DFT results

We ran RPBE on r2SCAN+rVV10 geometries on an MFM capacitor at V = 0 (film: Pca21 Hf0.5Zr0.5O2 (001), both electrodes: TiN (111) with Ti termination) (8 cation planes thick, ordered alloy, rock-salt TiN strained to fit the film, abrupt single-domain model, polarization counted from cubic fluorite, with Nb in place of the metal of the electrode's first plane at its top interface) (remark: not checked against measurements; such voltages were far off in lab checks, mostly with the wrong sign) and found that its built-in potential Vbi (n-type Schottky barrier at the top electrode minus that at the bottom, at D = 0) is 0.65 V.